DFT results

Calculations on TiNbMo14 (space group Cmmm) with r2SCAN yield a density of states within about 0.4 eV of the Fermi energy of 0.548 states/eV per atom.